Relaxed structures from a DFT study of Nb on Si's site at the C core of the Lomer edge dislocation in SiC (F-43m)

They can include metastable forms and reference structures, such as a clean host or a free molecule. Learned potentials proposed many of the starting structures, and made any amorphous part.

The defect in the dipole's cell (C280NbSi279, charge -1, net moment 2 μB), relaxed in r2SCAN:
560
Lattice="15.3561 -15.482 -1.5404 15.3562 15.482 1.5401 0 0 12.3218" pbc="T T T"
C 23.54 -3.792 -0.066
Si 15.326 -13.814 0
C 16.978 -12.722 0
C 13.931 -12.642 0
Si 15.751 -9.395 0
Si 18.83 -9.443 0
Si 12.738 -9.322 0
Si 9.729 -9.212 0
C 20.43 -8.359 -0.001
C 14.277 -8.266 0
C 17.315 -8.305 0
C 8.187 -8.198 0
C 11.27 -8.21 0
Si 6.65 -5.165 0
Si 9.726 -5.165 0
Si 12.733 -5.074 0
Si 15.73 -4.99 0
Si 18.821 -4.948 0.001
Si 21.971 -4.898 -0.006
Si 25.113 -4.899 -0.005
C 8.188 -4.179 0
C 5.18 -4.061 0
C 11.195 -4.061 0
C 14.16 -3.908 0
C 17.207 -3.861 0.001
C 20.332 -3.792 0.005
C 26.755 -3.791 0.005
Si 7.039 -1.041 0
Si 9.337 -1.042 0
Si 4.184 -0.677 0
Si 12.193 -0.677 0
Si 1.138 -0.58 0
Si 15.239 -0.58 0
Si 18.332 -0.507 0
Si 28.757 -0.506 -0.001
Si 21.472 -0.336 -0.003
Si 25.618 -0.33 -0.005
C 15.086 -14.898 1.541
Si 14.081 -11.559 1.542
Si 17.129 -11.629 1.541
C 18.762 -10.562 1.541
C 15.67 -10.486 1.541
C 12.679 -10.375 1.541
Si 8.187 -7.187 1.54
Si 11.272 -7.19 1.54
Si 14.287 -7.198 1.54
Si 17.327 -7.192 1.54
Si 20.435 -7.208 1.54
Si 23.543 -7.212 1.54
C 6.641 -6.179 1.54
C 9.734 -6.179 1.54
C 12.776 -6.121 1.54
C 15.785 -6.084 1.54
C 18.865 -6.078 1.54
C 21.983 -6.054 1.54
Si 8.188 -3.177 1.54
Si 5.255 -3.019 1.54
Si 11.121 -3.019 1.54
Si 14.03 -2.822 1.54
Si 17.07 -2.755 1.54
Si 20.2 -2.643 1.54
Si 26.891 -2.644 1.54
Nb 23.557 -2.324 1.54
C 6.774 -2.05 1.54
C 9.602 -2.051 1.54
C 3.939 -1.758 1.54
C 12.437 -1.758 1.54
C 15.444 -1.667 1.54
C 18.506 -1.602 1.54
C 28.583 -1.602 1.54
C 21.551 -1.365 1.54
C 25.546 -1.356 1.54
Si 6.24 1.436 1.54
Si 10.137 1.435 1.54
Si 3.055 1.6 1.54
Si 13.321 1.6 1.54
Si 16.406 1.667 1.54
Si 19.418 1.771 1.54
Si 27.669 1.772 1.54
Si 22.254 2.077 1.54
Si 24.833 2.079 1.54
C 8.186 2.407 1.54
C 4.785 2.655 1.54
C 11.591 2.655 1.54
C 14.754 2.76 1.54
C 17.801 2.839 1.54
C 20.698 3.046 1.54
C 26.389 3.047 1.54
C 23.543 3.318 1.54
Si 6.623 5.944 1.54
Si 9.752 5.944 1.54
Si 12.901 6.038 1.54
Si 15.98 6.086 1.54
Si 18.992 6.16 1.54
Si 22.002 6.27 1.54
C 8.187 7.104 1.539
C 11.301 7.123 1.539
C 14.416 7.177 1.54
C 17.454 7.216 1.54
C 20.461 7.272 1.54
Si 18.998 10.408 1.54
Si 12.91 10.534 1.541
Si 16.002 10.491 1.54
C 14.524 11.621 1.541
C 17.572 11.574 1.54
Si 15.323 -13.815 3.082
C 16.976 -12.722 3.081
C 13.929 -12.642 3.086
Si 15.751 -9.395 3.081
Si 18.83 -9.443 3.081
Si 12.738 -9.321 3.081
Si 9.729 -9.211 3.081
C 20.43 -8.359 3.082
C 14.277 -8.266 3.081
C 17.315 -8.305 3.081
C 8.187 -8.198 3.081
C 11.27 -8.21 3.081
Si 6.65 -5.165 3.081
Si 9.726 -5.165 3.081
Si 12.733 -5.074 3.081
Si 15.73 -4.99 3.081
Si 18.821 -4.947 3.079
Si 21.972 -4.897 3.087
Si 25.113 -4.899 3.086
C 8.188 -4.179 3.081
C 5.18 -4.061 3.081
C 11.195 -4.061 3.081
C 14.16 -3.908 3.08
C 17.207 -3.861 3.08
C 20.332 -3.792 3.076
C 23.541 -3.792 3.147
C 26.755 -3.791 3.076
Si 7.039 -1.041 3.081
Si 9.337 -1.042 3.081
Si 4.184 -0.677 3.081
Si 12.193 -0.677 3.081
Si 1.138 -0.58 3.081
Si 15.239 -0.58 3.081
Si 18.332 -0.507 3.081
Si 28.757 -0.506 3.082
Si 21.472 -0.336 3.083
Si 25.618 -0.33 3.086
C 5.902 0.377 3.081
C 10.474 0.376 3.081
C 2.808 0.517 3.081
C 13.568 0.517 3.081
C 16.647 0.584 3.081
C 19.719 0.705 3.095
C 27.371 0.706 3.095
C 22.717 1.059 3.08
C 24.372 1.061 3.08
Si 8.187 3.577 3.081
Si 4.91 3.762 3.081
Si 11.465 3.761 3.081
Si 14.603 3.852 3.081
Si 17.65 3.922 3.082
Si 20.607 4.096 3.081
Si 26.48 4.097 3.081
Si 23.543 4.281 3.081
C 6.597 4.781 3.081
C 9.777 4.78 3.081
C 12.968 4.92 3.081
C 16.061 4.996 3.081
C 19.052 5.107 3.081
C 22.013 5.266 3.081
C 25.074 5.266 3.081
Si 11.295 8.274 3.081
Si 14.404 8.289 3.081
Si 17.444 8.284 3.081
Si 20.459 8.292 3.081
C 9.747 9.429 3.081
C 12.866 9.404 3.081
C 15.946 9.398 3.081
C 18.955 9.361 3.081
Si 14.663 12.726 3.081
Si 17.702 12.66 3.081
C 16.289 13.815 3.081
C 15.072 -14.904 4.621
Si 14.08 -11.559 4.624
Si 17.127 -11.63 4.622
C 18.761 -10.562 4.622
C 15.669 -10.486 4.622
C 12.678 -10.374 4.622
Si 8.187 -7.186 4.621
Si 11.272 -7.189 4.621
Si 14.287 -7.197 4.621
Si 17.327 -7.192 4.621
Si 20.433 -7.21 4.625
Si 23.544 -7.213 4.624
C 6.641 -6.178 4.621
C 9.734 -6.178 4.621
C 12.776 -6.12 4.621
C 15.786 -6.084 4.621
C 18.865 -6.077 4.621
C 21.977 -6.057 4.63
Si 8.188 -3.177 4.621
Si 5.252 -3.018 4.621
Si 11.124 -3.018 4.621
Si 14.039 -2.822 4.62
Si 17.094 -2.758 4.619
Si 20.253 -2.669 4.614
Si 26.833 -2.668 4.614
Si 23.537 -2.561 4.603
C 6.772 -2.05 4.621
C 9.603 -2.051 4.621
C 3.933 -1.759 4.621
C 12.443 -1.759 4.621
C 15.459 -1.669 4.62
C 18.551 -1.609 4.618
C 28.537 -1.608 4.618
C 21.753 -1.478 4.613
C 25.334 -1.476 4.611
Si 6.238 1.436 4.621
Si 10.138 1.435 4.621
Si 3.053 1.599 4.621
Si 13.323 1.599 4.621
Si 16.409 1.666 4.622
Si 19.42 1.771 4.627
Si 27.668 1.772 4.628
Si 22.253 2.078 4.619
Si 24.834 2.08 4.62
C 8.186 2.407 4.621
C 4.784 2.655 4.621
C 11.592 2.654 4.621
C 14.756 2.76 4.622
C 17.802 2.84 4.626
C 20.699 3.047 4.623
C 26.389 3.048 4.623
C 23.543 3.318 4.621
Si 6.623 5.944 4.622
Si 9.752 5.944 4.622
Si 12.901 6.039 4.622
Si 15.98 6.086 4.622
Si 18.993 6.16 4.621
Si 22.002 6.27 4.621
C 8.187 7.104 4.622
C 11.301 7.123 4.622
C 14.416 7.177 4.621
C 17.454 7.216 4.621
C 20.461 7.272 4.621
Si 18.998 10.408 4.621
Si 12.91 10.534 4.62
Si 16.002 10.492 4.621
C 14.524 11.621 4.62
C 17.572 11.574 4.621
Si 15.316 -13.819 6.161
C 16.971 -12.725 6.161
C 13.92 -12.649 6.161
Si 15.751 -9.394 6.161
Si 18.829 -9.444 6.162
Si 12.738 -9.32 6.161
Si 9.728 -9.21 6.161
C 20.429 -8.361 6.164
C 14.277 -8.265 6.161
C 17.315 -8.304 6.161
C 8.187 -8.197 6.161
C 11.27 -8.209 6.161
Si 6.649 -5.164 6.161
Si 9.726 -5.164 6.161
Si 12.735 -5.073 6.161
Si 15.733 -4.989 6.161
Si 18.823 -4.949 6.16
Si 21.967 -4.885 6.159
Si 25.121 -4.885 6.16
C 8.188 -4.179 6.161
C 5.179 -4.061 6.161
C 11.196 -4.061 6.161
C 14.163 -3.907 6.161
C 17.214 -3.861 6.16
C 20.338 -3.793 6.16
C 26.749 -3.793 6.16
C 23.544 -3.695 6.171
Si 7.039 -1.041 6.161
Si 9.338 -1.041 6.161
Si 4.179 -0.678 6.161
Si 12.197 -0.678 6.161
Si 1.127 -0.582 6.161
Si 15.249 -0.582 6.161
Si 18.354 -0.516 6.16
Si 28.734 -0.515 6.16
Si 21.548 -0.372 6.157
Si 25.538 -0.371 6.157
C 5.9 0.376 6.161
C 10.476 0.375 6.161
C 2.802 0.515 6.161
C 13.573 0.515 6.161
C 16.66 0.578 6.161
C 19.754 0.678 6.161
C 27.334 0.678 6.161
C 22.724 1.064 6.161
C 24.363 1.064 6.161
Si 8.187 3.577 6.162
Si 4.909 3.761 6.162
Si 11.466 3.761 6.162
Si 14.604 3.851 6.162
Si 17.651 3.922 6.164
Si 20.608 4.097 6.162
Si 26.479 4.098 6.162
Si 23.543 4.282 6.161
C 6.597 4.78 6.162
C 9.778 4.779 6.162
C 12.969 4.92 6.162
C 16.062 4.996 6.163
C 19.053 5.107 6.162
C 22.014 5.267 6.162
C 25.073 5.267 6.162
Si 11.298 8.271 6.166
Si 14.404 8.29 6.161
Si 17.444 8.285 6.161
Si 20.459 8.292 6.161
C 9.755 9.426 6.17
C 12.866 9.405 6.161
C 15.945 9.398 6.162
C 18.955 9.362 6.161
Si 14.638 12.724 6.159
Si 17.693 12.66 6.161
C 16.273 13.813 6.16
C 15.072 -14.904 7.702
Si 14.08 -11.56 7.699
Si 17.126 -11.631 7.7
C 18.76 -10.564 7.701
C 15.669 -10.486 7.7
C 12.678 -10.375 7.7
Si 8.187 -7.186 7.702
Si 11.272 -7.189 7.701
Si 14.288 -7.197 7.701
Si 17.328 -7.192 7.701
Si 20.436 -7.206 7.701
Si 23.544 -7.21 7.701
C 6.641 -6.178 7.701
C 9.734 -6.178 7.702
C 12.777 -6.12 7.701
C 15.788 -6.083 7.701
C 18.867 -6.076 7.701
C 21.988 -6.041 7.701
Si 8.188 -3.176 7.701
Si 5.251 -3.018 7.701
Si 11.125 -3.018 7.701
Si 14.041 -2.822 7.701
Si 17.098 -2.759 7.701
Si 20.258 -2.67 7.701
Si 26.829 -2.669 7.701
Si 23.544 -2.543 7.701
C 6.772 -2.05 7.701
C 9.604 -2.051 7.701
C 3.931 -1.759 7.701
C 12.444 -1.759 7.701
C 15.463 -1.67 7.701
C 18.558 -1.612 7.701
C 28.53 -1.611 7.701
C 21.77 -1.482 7.701
C 25.318 -1.481 7.701
Si 6.237 1.435 7.701
Si 10.14 1.434 7.701
Si 3.05 1.598 7.701
Si 13.326 1.598 7.701
Si 16.415 1.663 7.701
Si 19.435 1.758 7.701
Si 27.652 1.758 7.701
Si 22.254 2.079 7.701
Si 24.833 2.079 7.701
C 8.187 2.406 7.701
C 4.782 2.653 7.701
C 11.594 2.653 7.701
C 14.76 2.757 7.701
C 17.811 2.833 7.701
C 20.7 3.046 7.701
C 26.387 3.047 7.701
C 23.543 3.318 7.701
Si 6.622 5.943 7.702
Si 9.753 5.943 7.703
Si 12.902 6.037 7.703
Si 15.98 6.087 7.702
Si 18.993 6.161 7.701
Si 22.002 6.271 7.701
C 8.188 7.103 7.704
C 11.302 7.121 7.704
C 14.416 7.178 7.702
C 17.454 7.217 7.702
C 20.461 7.273 7.701
Si 18.997 10.408 7.701
Si 12.908 10.533 7.7
Si 15.999 10.493 7.701
C 14.518 11.622 7.701
C 17.569 11.575 7.701
Si 15.323 -13.815 9.24
C 16.975 -12.723 9.241
C 13.929 -12.642 9.236
Si 15.751 -9.395 9.24
Si 18.829 -9.445 9.24
Si 12.738 -9.321 9.241
Si 9.729 -9.211 9.241
C 20.429 -8.361 9.238
C 14.277 -8.266 9.241
C 17.315 -8.305 9.241
C 8.187 -8.198 9.241
C 11.27 -8.21 9.241
Si 6.649 -5.164 9.242
Si 9.726 -5.164 9.242
Si 12.735 -5.073 9.242
Si 15.733 -4.989 9.242
Si 18.823 -4.949 9.242
Si 21.966 -4.885 9.243
Si 25.12 -4.885 9.243
C 8.188 -4.179 9.242
C 5.179 -4.061 9.242
C 11.196 -4.061 9.242
C 14.163 -3.907 9.242
C 17.214 -3.861 9.242
C 20.338 -3.793 9.243
C 26.749 -3.793 9.243
C 23.544 -3.695 9.232
Si 7.038 -1.041 9.241
Si 9.338 -1.041 9.242
Si 4.179 -0.678 9.242
Si 12.197 -0.678 9.242
Si 1.127 -0.582 9.242
Si 15.249 -0.582 9.242
Si 18.354 -0.516 9.243
Si 28.734 -0.515 9.242
Si 21.548 -0.372 9.245
Si 25.538 -0.371 9.246
C 5.899 0.376 9.242
C 10.476 0.375 9.242
C 2.802 0.515 9.242
C 13.573 0.515 9.242
C 16.66 0.578 9.242
C 19.754 0.678 9.241
C 27.334 0.678 9.241
C 22.724 1.064 9.242
C 24.363 1.064 9.242
Si 8.188 3.576 9.241
Si 4.909 3.76 9.241
Si 11.467 3.76 9.241
Si 14.605 3.85 9.241
Si 17.651 3.922 9.239
Si 20.608 4.097 9.241
Si 26.479 4.098 9.241
Si 23.543 4.282 9.241
C 6.597 4.778 9.241
C 9.778 4.778 9.241
C 12.971 4.917 9.241
C 16.062 4.996 9.24
C 19.053 5.107 9.241
C 22.014 5.267 9.241
C 25.073 5.267 9.241
Si 11.295 8.275 9.242
Si 14.403 8.29 9.242
Si 17.443 8.285 9.241
Si 20.459 8.293 9.242
C 9.743 9.441 9.242
C 12.864 9.406 9.242
C 15.944 9.399 9.242
C 18.954 9.362 9.242
Si 14.634 12.723 9.242
Si 17.691 12.66 9.241
C 16.269 13.812 9.241
C 15.086 -14.898 10.781
Si 14.081 -11.559 10.78
Si 17.128 -11.63 10.781
C 18.762 -10.562 10.781
C 15.67 -10.486 10.781
C 12.679 -10.375 10.781
Si 8.187 -7.187 10.782
Si 11.272 -7.19 10.782
Si 14.287 -7.197 10.781
Si 17.326 -7.192 10.782
Si 20.433 -7.211 10.777
Si 23.543 -7.213 10.779
C 6.641 -6.179 10.782
C 9.734 -6.179 10.782
C 12.776 -6.121 10.781
C 15.786 -6.084 10.781
C 18.865 -6.078 10.781
C 21.977 -6.057 10.773
Si 8.188 -3.176 10.782
Si 5.252 -3.018 10.782
Si 11.124 -3.018 10.782
Si 14.039 -2.822 10.782
Si 17.094 -2.758 10.784
Si 20.253 -2.669 10.788
Si 26.833 -2.669 10.788
Si 23.537 -2.561 10.799
C 6.772 -2.05 10.782
C 9.603 -2.051 10.782
C 3.933 -1.759 10.782
C 12.443 -1.759 10.782
C 15.459 -1.669 10.782
C 18.551 -1.609 10.784
C 28.537 -1.608 10.784
C 21.754 -1.478 10.789
C 25.334 -1.476 10.791
Si 6.238 1.435 10.781
Si 10.138 1.434 10.782
Si 3.053 1.599 10.781
Si 13.323 1.599 10.781
Si 16.409 1.666 10.78
Si 19.42 1.771 10.775
Si 27.668 1.772 10.774
Si 22.253 2.078 10.783
Si 24.833 2.08 10.783
C 8.187 2.406 10.782
C 4.783 2.654 10.782
C 11.592 2.654 10.782
C 14.756 2.759 10.781
C 17.802 2.84 10.776
C 20.699 3.047 10.78
C 26.389 3.048 10.78
C 23.543 3.318 10.782
Si 6.622 5.943 10.78
Si 9.753 5.942 10.78
Si 12.902 6.037 10.78
Si 15.98 6.086 10.781
Si 18.993 6.16 10.781
Si 22.002 6.27 10.782
C 8.188 7.103 10.78
C 11.302 7.121 10.779
C 14.416 7.177 10.781
C 17.454 7.216 10.781
C 20.461 7.272 10.781
Si 18.997 10.408 10.782
Si 12.908 10.533 10.783
Si 15.999 10.493 10.782
C 14.518 11.622 10.782
C 17.569 11.575 10.782
C 5.902 0.376 12.322
C 10.474 0.376 12.322
C 2.808 0.517 12.322
C 13.568 0.517 12.322
C 16.647 0.583 12.321
C 19.719 0.705 12.307
C 27.371 0.706 12.307
C 22.717 1.059 12.322
C 24.372 1.061 12.322
Si 8.187 3.577 12.322
Si 4.91 3.761 12.322
Si 11.465 3.761 12.322
Si 14.603 3.852 12.321
Si 17.65 3.922 12.32
Si 20.607 4.096 12.321
Si 26.48 4.097 12.321
Si 23.543 4.281 12.322
C 6.597 4.78 12.321
C 9.778 4.78 12.321
C 12.969 4.92 12.321
C 16.061 4.996 12.321
C 19.052 5.107 12.322
C 22.013 5.266 12.322
C 25.074 5.266 12.322
Si 11.298 8.271 12.317
Si 14.405 8.289 12.322
Si 17.444 8.284 12.322
Si 20.459 8.292 12.322
C 9.755 9.425 12.313
C 12.866 9.404 12.322
C 15.945 9.398 12.322
C 18.955 9.362 12.322
Si 14.638 12.724 12.324
Si 17.693 12.66 12.322
C 16.273 13.813 12.323
